A pair made of a C monovacancy and a Si monovacancy in 3C-silicon carbide (3C polytype, charge +1, spin 3/2, about C3v symmetry, nucleus: C with 3 Si at 1.84 to 1.85 Å, with the most spin, mean of 3 alike) was studied in HSE06 (remark: a state with opposed spins is lower; not HSE06's ground state), where its ¹³C hyperfine tensor eigenvalue with the smallest absolute value equals 14.2 MHz, its ¹³C hyperfine tensor eigenvalue with the second-largest absolute value equals 14.5 MHz, its largest-magnitude principal value of the ¹³C hyperfine tensor equals 78.5 MHz and its core-polarization contribution to the ¹³C isotropic hyperfine coupling constant equals -24.3 MHz.
Substitutional F in carbon (C) [No. 227] (charge -2, spin 1/2, about Cs symmetry, nucleus: C with 4 C at 1.52 to 1.55 Å, 2.31 Å from the atom with the most spin) was studied in HSE06, where its ¹³C hyperfine tensor eigenvalue with the smallest absolute value equals 43.8 MHz, its ¹³C hyperfine tensor eigenvalue with the second-largest absolute value equals 44.1 MHz, its largest-magnitude principal value of the ¹³C hyperfine tensor equals 57.0 MHz and its core-polarization contribution to the ¹³C isotropic hyperfine coupling constant equals -3.55 MHz.